DFT results

| crystal | symmetry | system | theory | remark | formation energy [eV] |
|---|---|---|---|---|---|
| Rb₂ThSnS₄ | P2/m | neutral S vacancy (next to 2 Sn and 1 Th), pure-element reservoirs, 32-atom supercell | rMS-RPBEl | doubtful: it includes the strain energy of another functional's geometry | 3.34 |
| Sr₂Pt₄Si₃ | C2 | neutral antisite Pt on the Si sublattice (4-fold site), pure-element reservoirs, 36-atom supercell | HSE | doubtful: it includes the strain energy of another functional's geometry | 1.09 |
| TiNbAu | P4/nmm | neutral antisite Au on the Ti sublattice, pure-element reservoirs, 24-atom supercell | HSE | doubtful: it includes the strain energy of another functional's geometry | 0.96 |
| In2Al6AsSb7 | P3m1 | neutral Sb-on-In antisite (next to 3 As and 1 Sb), 48-atom cell, from the pure elements | MACE-MPA-0 (machine-learned potential) | - | 1.13 |
| ordered Zr₀.₈₇₅Ti₀.₁₂₅N | P4/mmm | neutral Zr vacancy (site 1 of 3), pure-element reservoirs, 32-atom supercell | r²SCAN | doubtful | 3.14 |
| LaAg₆Al₆ | C2/m | neutral B interstitial, pure-element reservoirs, 26-atom supercell | rev-vdW-DF2 | doubtful: it includes the strain energy of another functional's geometry | 1.66 |
| Cu₆ZnGa | P6̄m2 | neutral H interstitial, pure-element reservoirs, 24-atom supercell | GGA-PBEsol | - | 0.71 |
| TaNbMoP3 | Amm2 | neutral P vacancy (next to 2 Nb and 4 Ta), 30-atom cell, from the pure elements | HSE | doubtful: it includes the strain energy of another functional's geometry | 4.63 |
| NbPd₆Zn | P4/mmm | neutral Zn vacancy, pure-element reservoirs, 32-atom supercell | r2SCAN+SOC | doubtful: it includes the strain energy of another functional's geometry | 2.63 |
| K₂CuIrH₆ | P3̄m1 | neutral Ir vacancy, pure-element reservoirs, 60-atom supercell | MS-B86bl | doubtful: it includes the strain energy of another functional's geometry | 4.82 |
| Sr₂In₂Al | C2/m | neutral interstitial Al, pure-element reservoirs, 30-atom supercell | HSE | doubtful: it includes the strain energy of another functional's geometry | 0.96 |
| BaTi₂Nb₂O₆ | P4/mmm | neutral O vacancy (3-fold site), pure-element reservoirs, 33-atom supercell | r²SCAN | - | 5.97 |
| Sr₂PtH₄ | I4/mmm | neutral Pt vacancy, pure-element reservoirs, 35-atom supercell | LDA | doubtful: it includes the strain energy of another functional's geometry | 2.01 |
| Sc₄C₂F | R3̄m | neutral interstitial F, pure-element reservoirs, 28-atom supercell | HSE | doubtful: it includes the strain energy of another functional's geometry | -7.03 |
| MnPdP | P4/nmm | neutral Pd vacancy, pure-element reservoirs, 24-atom supercell | r²SCAN | - | 1.06 |
| Au₁₂AgIn₃ | Amm2 | neutral In vacancy (site 2 of 2), pure-element reservoirs, 32-atom supercell | PET-OMat-S (machine-learned potential) | - | 0.99 |